DFT results

## MgNi<sub>9</sub>Ge<sub>2</sub> in #123
r²SCAN results
Fermi-level density of states: 0.64 per eV per atom

## Hf<sub>6</sub>RuAs<sub>2</sub> in #189
r²SCAN results
Fermi-level density of states: 0.73 per eV per atom

## Pd<sub>2</sub>V<sub>3</sub>TeS<sub>6</sub> in #189
r²SCAN results
Fermi-level density of states: 0.50 per eV per atom

## Ca3YHf2As6 in C2/m
r²SCAN results
Fermi-level density of states: 0.22 per eV per atom

## SrNi<sub>5</sub>P<sub>2</sub> in #71
r²SCAN results
Fermi-level density of states: 0.67 per eV per atom

## V<sub>3</sub>Mo<sub>2</sub>Cr<sub>2</sub> in #12
r²SCAN results
Fermi-level density of states: 0.68 per eV per atom

## Ba<sub>6</sub>PdPt<sub>2</sub> in #162
r2SCAN+rVV10 results
Fermi-level density of states: 0.46 per eV per atom

## LuAuAl in #189
r²SCAN results
Fermi-level density of states: 0.48 per eV per atom